Computed values

Within rVV10, an atomically thin sheet of Mo3NbS4Se4 (Cm, No. 8) (thickness 1 layer) is found to have a formation energy of -0.73 eV/atom.
Within DFT-LDA, SrPdAuAs2 (P4/nmm) (remark: doubtful: it includes the strain energy of another functional's geometry) is found to have a formation energy of -0.70 eV/atom.